SiGeC2 (P3m1), at 2 GPa | GFN1-xTB (tight binding) | calculated bandgap energy: 2.69 eV
MgMnCu4Cd2 (P4/mmm) | GGA-PBEsol | calculated bandgap energy: 0.00 eV
Na2MnSnSe4 (I-4) | PBEsol+DMFT | calculated bandgap energy: 1.57 eV
SnO (Pmn21), -1% biaxial strain in the (100) plane | RS-DDH | calculated bandgap energy: 2.07 eV; vs experiment: unstrained SnO (P4/nmm): band gap 0.7 eV
LiAs3O8 (C2/m) | HSE03 | calculated bandgap energy: 2.88 eV
Zr3Rh2PdAlIn2 (Amm2), +1% biaxial strain in the (001) plane | GGA-PBEsol | calculated bandgap energy: 0.00 eV
HgB2C8N8 (P-3m1), on the lattice of ZnB2C8N8 | HSE06+D3(BJ) | calculated bandgap energy: 6.10 eV
Pb2OSe (P4/nmm) | HSE06 | calculated bandgap energy: 1.55 eV
GeSiC (I-4m2) | HSE06 (remark: doubtful) | calculated bandgap energy: 0.21 eV
NbMoAgAl5 (Pmm2) | HSE06 | calculated bandgap energy: 0.00 eV
NbVNi4 (Pmmn) | HISS | calculated bandgap energy: 0.00 eV
BaSrCa2Zn4Sn4 (C2/m) | WC | calculated bandgap energy: 0.00 eV